First-principles data

CePt [#221] by AM05 (remark: doubtful: it includes the strain energy of another functional's geometry) -> energy relative to the Cmcm structure 122.0 meV/atom